HSE06 predicts that Ce2Y2FeCo3Si4 (Cmm2) has a calculated energy band gap of 0.00 eV.

a search for surface states (r²SCAN) predicts that ZrTe3O8 (Ia-3) (remark: may differ on a face or cut of like energy; a learned potential puts a cut that couldn't be used 0.10 J/m² lower; the crystal distorts in a learned potential) has a calculated energy range of the band gap covered by surface states of 1.00 eV, a calculated in-gap extent of occupied surface states above the bulk VBM of 0.73 eV and a calculated energy depth to which empty surface states extend into the bandgap of 0.26 eV.